Simulation summary

Crystal & Space group & Case & Method & Remark & Result & measured \\
\hline
TaCu6Al5 & #65 & (001) plane strained biaxially by +2.4% & optB86b-vdW & - & D(E) averaged from about 0.4 eV below to about 0.4 eV above EF 0.410 states/eV per atom & - \\
Zr2RuSi3 & P63/mmc & - & DFT (LDA) & - & D(E) averaged from about 0.4 eV below to about 0.4 eV above EF 0.574 states/eV per atom & - \\
HfTa6P4 & #187 & - & hybrid DFT (HSE06) & - & D(E) averaged from about 0.4 eV below to about 0.4 eV above EF 0.509 states/eV per atom & - \\
Cd2Ga2Sn3 & #2 & - & DFT (r2SCAN) & - & D(E) averaged from about 0.4 eV below to about 0.4 eV above EF 0.408 states/eV per atom; total energy minus that of the P-1 configuration in which 50% of pairs are unlike -0.001 meV atom⁻¹ & - \\
Fe2CoNiB4 & Pm & Amm2 order & DFT-PBEsol & doubtful: it relaxed to a cell whose proportions differ from the given one's by over 8% & D(E) averaged from about 0.4 eV below to about 0.4 eV above EF 0.496 states/eV per atom; spin polarization ratio near the Fermi energy -12.11 %; highest spin magnetic moment among all atomic sites 0.707 μ_B & - \\
YCo2Si2 & #139 & - & DFT (r2SCAN) & - & D(E) averaged from about 0.4 eV below to about 0.4 eV above EF 0.511 states/eV per atom & - \\
Zr5CdPb3 & #193 & (0001) in-plane biaxial strain of +1%, no out-of-plane cell relaxation & DFT-PBEsol & - & D(E) averaged from about 0.4 eV below to about 0.4 eV above EF 0.769 states/eV per atom; strain-induced change in total energy 3.218 meV atom⁻¹; average in-plane stress (tensile positive) 2.676 GPa & - \\
L10 MnGa & P4/mmm & - & DFT (LDA) & not the ground state & D(E) averaged from about 0.4 eV below to about 0.4 eV above EF 1.524 states/eV per atom; highest spin magnetic moment among all atomic sites 1.748 μ_B & - \\
BiInSb2Te6 & #5 & ordering with C2 symmetry, 58% of pairs unlike & DFT (LDA) & - & D(E) averaged from about 0.4 eV below to about 0.4 eV above EF 0.451 states/eV per atom & - \\
Au3InSb2 & #63 & uniaxial [100] strain of +2%, laterally clamped & WC & - & D(E) averaged from about 0.4 eV below to about 0.4 eV above EF 0.382 states/eV per atom & - \\
Mo3Ti2Se7Te3 & #156 & - & hybrid DFT (HSE06) & - & D(E) averaged from about 0.4 eV below to about 0.4 eV above EF 0.342 states/eV per atom & - \\
KMoOsO6 & #162 & - & N12 & - & D(E) averaged from about 0.4 eV below to about 0.4 eV above EF 0.478 states/eV per atom; spin polarization ratio near the Fermi energy 5.78 %; highest spin magnetic moment among all atomic sites 0.221 μ_B & - \\
W3C & #62 & - & optB88-vdW & - & D(E) averaged from about 0.4 eV below to about 0.4 eV above EF 0.453 states/eV per atom & - \\
YCu2O4 & I41/a & - & DFT (r2SCAN) & - & D(E) averaged from about 0.4 eV below to about 0.4 eV above EF 0.235 states/eV per atom; spin polarization ratio near the Fermi energy 86.74 %; highest spin magnetic moment among all atomic sites 0.322 μ_B & - \\
MgAg2SiTeSe3 & #9 & - & DFT-PBEsol & - & D(E) averaged from about 0.4 eV below to about 0.4 eV above EF 0.363 states/eV per atom; total energy minus that of the Cm configuration in which 67% of pairs are unlike 123.4 meV atom⁻¹ & - \\
VCoSi & Pnma & +5.4% shear strain between [100] and [010] & DFT (r2SCAN) & - & D(E) averaged from about 0.4 eV below to about 0.4 eV above EF 0.631 states/eV per atom; strain-induced change in total energy 18.32 meV atom⁻¹; shearing stress (τ) 9.184 GPa & - \\
Ta4FeP & #124 & (001) plane strained biaxially by +2.4% & SOGGA & - & D(E) averaged from about 0.4 eV below to about 0.4 eV above EF 0.888 states/eV per atom & - \\
MnB2 & #191 & - & r2SCAN+SOC & - & D(E) averaged from about 0.4 eV below to about 0.4 eV above EF 0.135 states/eV per atom; highest spin magnetic moment among all atomic sites 2.835 μ_B; maximum absolute site-resolved orbital moment m_orb 0.006 μ_B & ordered moment 2.6 μB (for Mn, 77 K) \\
V2Re2S3Te5 & #156 & in the unit cell of Mo2Re2S3Te5 & rVV10 & - & D(E) averaged from about 0.4 eV below to about 0.4 eV above EF 0.717 states/eV per atom; spin polarization ratio near the Fermi energy -5.51 % & - \\
MgLaYAl & #216 & - & optB88-vdW & - & D(E) averaged from about 0.4 eV below to about 0.4 eV above EF 0.748 states/eV per atom & - \\
USb2 & #129 & - & hybrid DFT (HSE06) & - & D(E) averaged from about 0.4 eV below to about 0.4 eV above EF 0.322 states/eV per atom; highest spin magnetic moment among all atomic sites 2.025 μ_B & ordered moment 1.9 μB (ZrSiS type, for U) \\
HfNbSe3Te & #6 & - & r2SCAN+rVV10 & - & D(E) averaged from about 0.4 eV below to about 0.4 eV above EF 0.472 states/eV per atom & - \\
W5Mo7 & #10 & (001) in-plane biaxial strain of +2%, no out-of-plane cell relaxation & DFT (r2SCAN) & doubtful & D(E) averaged from about 0.4 eV below to about 0.4 eV above EF 0.512 states/eV per atom & - \\
La2Pd4Si4ON & #123 & - & DFT (r2SCAN) & - & D(E) averaged from about 0.4 eV below to about 0.4 eV above EF 0.409 states/eV per atom & - \\